{"compound": "HfZrV2Si2Ge2", "space_group": "Pmm2", "system": "-1.5% uniaxial strain along [001]", "method": "DFT-PBEsol", "remark": "doubtful", "energy relative to the unstrained cell [meV/atom]": 0.684}
{"compound": "ZrTa2C3", "space_group": "Immm", "method": "DFT-PBE", "volume [Å³ per atom]": 11.7}